Calculated properties

Crystal  Case  Functional  Electron mobility μ_e along the most favorable axis, from full electron–phonon matrix elements [cm² V⁻¹ s⁻¹]  Electron mobility perpendicular to the c axis [cm² V⁻¹ s⁻¹]  Electron mobility along the c axis of a tetragonal, trigonal or hexagonal crystal [cm² V⁻¹ s⁻¹]  Electron mobility weighted by the density-of-states effective mass to the power 3/2 [cm² V⁻¹ s⁻¹]  Electron momentum relaxation time [fs]  Thermopower magnitude at an electron density of 10¹⁸ cm⁻³ from the same model [uV/K]
2H-lead(II) iodide  carriers: electrons  PBEsol, with HSE06's band energies  61  61  27  14  10  390